Simulation summary

CaMn6As4 in P-6m2, neutral Mn vacancy (11-fold site), 33-atom cell, from the pure elements by DFT-r2SCAN (remark: not the ground state) -> formation energy 0.80 eV
Ga$_8$PdMg$_2$ in P4/mmm, #123, neutral V$_{Ga}$ (site 2 of 3), 33 atoms per supercell, pure elements as reference by DFT-PBEsol -> formation energy 0.73 eV
Al$_6$Ni$_2$CoRu$_3$ in I4/mmm, #139, neutral Al$_{Ru}$ (site 2 of 2), 24 atoms per supercell, pure elements as reference by DFT (LDA) (remark: doubtful: it includes the strain energy of another functional's geometry) -> formation energy 1.83 eV
PtTi$_3$Se$_6$ in R$\bar{3}$, #148, neutral V$_{Se}$, 30 atoms per supercell, pure elements as reference by PET-OMat-S (machine-learned potential) -> formation energy 2.03 eV
MnCuNaSe$_2$ in Cm, #8, neutral Se$_{i}$, 30 atoms per supercell, pure elements as reference by DFT-PBEsol -> formation energy 1.78 eV
CaCuSn in P31m, neutral Sn vacancy, 27-atom cell, from the pure elements by rev-vdW-DF2 (remark: doubtful: it includes the strain energy of another functional's geometry) -> formation energy 1.77 eV
Au$_6$La$_5$Ca in C2/m, #12, neutral Ca$_{i}$, 24 atoms per supercell, pure elements as reference by PET-OMAD-S (machine-learned potential) -> formation energy 1.89 eV
Mg$_4$RbSb$_3$ in R$\bar{3}$m, #166, neutral V$_{Mg}$ (3-fold site), 32 atoms per supercell, pure elements as reference by DFT-HSE06 (remark: doubtful: it includes the strain energy of another functional's geometry) -> formation energy 2.88 eV
Sn$_3$TaS$_2$Se$_6$ in P3m1, #156, neutral S$_{Se}$ (site 5 of 6), 36 atoms per supercell, pure elements as reference by r2SCAN+D3(BJ) -> formation energy -0.29 eV
In3AlP2Sb2 in Fmm2, neutral Al interstitial, 32-atom cell, from the pure elements by r2SCAN+SOC (remark: doubtful: it includes the strain energy of another functional's geometry) -> formation energy 2.35 eV
LaCaSe$_2$ in I4$_1$/amd, #141, neutral V$_{Ca}$, 32 atoms per supercell, pure elements as reference by SG4 (remark: doubtful: it includes the strain energy of another functional's geometry) -> formation energy 2.11 eV
Al$_2$Ga$_3$In$_3$As$_8$ in R3m, #160, neutral Al$_{In}$ (site 1 of 3), 64 atoms per supercell, pure elements as reference by DFT (LDA) (remark: doubtful: it includes the strain energy of another functional's geometry) -> formation energy -0.59 eV
BiIn$_2$Mg in P4/mmm, #123, neutral C$_{i}$, 32 atoms per supercell, pure elements as reference by DFT (LDA) (remark: doubtful: it includes the strain energy of another functional's geometry) -> formation energy 3.60 eV
A15 Mo$_3$Ge, neutral C$_{i}$, Ge-rich case, periodic cell with 32 atoms by DFT-PBEsol -> formation energy 4.09 eV
TaNiSr$_2$O$_6$ in I4/m, #87, neutral V$_{O}$ (6-fold site), 40 atoms per supercell, pure elements as reference by DFT-PBEsol (remark: doubtful) -> formation energy 2.73 eV
MgLaPd2 in R-3m, neutral Pd vacancy, 64-atom cell, from the pure elements by DFT-HSE06 (remark: doubtful: it includes the strain energy of another functional's geometry) -> formation energy 1.72 eV